Computed values

compound; case; functional; remark; result
low-density non-crystalline InGaZnO4 (mass density 4.75 g/cm³); "O atom (of a hydroxyl; neighbours In at 2.22 Å (which has 5 O), In at 2.27 Å (5 O), In at 2.33 Å (5 O); H at 0.980 Å; 0.98 Å from the defect) at an O vacancy holding two H (charge +2; as one H on metal and a hydroxyl; the missing O was bonded to 2 In, 1 Ga and 1 Zn; nearest metals Ga at 1.9 Å, In at 2.2 Å, In at 2.6 Å, Zn at 2.6 Å and Zn at 3.5 Å)"; r2SCAN meta-GGA; "such values missed their lab check; a learned potential made the glass"; "electric quadrupole coupling constant C_Q of the O-17 nucleus -5.27 MHz; ηQ 0.73"
amorphous In-Zn oxide (In:Zn = 2:1); "O atom (bonded to 2 In and 2 Zn; 2.80 Å from the defect) at an O vacancy holding one H (charge +1; as H on metal; the missing O was bonded to 2 In and 2 Zn; nearest metals In at 2.1 Å, Zn at 2.2 Å, Zn at 2.6 Å, In at 2.6 Å and Zn at 3.3 Å)"; LAK on r2SCAN geometries; "such values missed their lab check; a learned potential made the glass"; electric quadrupole coupling constant C_Q of the O-17 nucleus -2.34 MHz
amorphous ternary oxide containing indium and gallium in a mole ratio of 3 to 1; O atom (bonded to 3 In and 1 Ga at 1.90 to 2.48 Å), defect-free quenched configuration #2; HSE06 on r2SCAN geometries; "such values missed their lab check; a learned potential made the glass"; electric quadrupole coupling constant C_Q of the O-17 nucleus -2.41 MHz
amorphous In-Zn oxide (In:Zn = 1:1); "O atom (bonded to 3 In and 1 Zn; 3.58 Å from the defect) at interstitial H (charge +1; as a hydroxyl; nearest metals Zn at 2.5 Å, Zn at 2.6 Å, Zn at 2.6 Å, Zn at 2.7 Å and Zn at 2.7 Å)"; r2SCAN meta-GGA; "such values missed their lab check; a learned potential made the glass; the structure isn't a minimum in HSE06; includes a lasting rearrangement of the glass"; "electric quadrupole coupling constant C_Q of the O-17 nucleus 1.63 MHz; ηQ 0.65"
non-crystalline Ga2O3; "O atom (bonded to 3 Ga; 2.50 Å from the defect) at interstitial H (charge +1; as a hydroxyl; nearest metals Ga at 2.4 Å, Ga at 2.5 Å, Ga at 2.8 Å, Ga at 3.3 Å and Ga at 3.3 Å)"; HSE06 on r2SCAN geometries; "such values missed their lab check; a learned potential made the glass; includes a lasting rearrangement of the glass"; electric quadrupole coupling constant C_Q of the O-17 nucleus 5.97 MHz
amorphous Ga-Zn oxide (Ga:Zn = 1:2); O atom (bonded to 1 Ga and 2 Zn at 1.85 to 1.98 Å), defect-free, quenched sample 2; HSE06 on r2SCAN geometries; "such values missed their lab check; a learned potential made the glass"; electric quadrupole coupling constant C_Q of the O-17 nucleus 5.00 MHz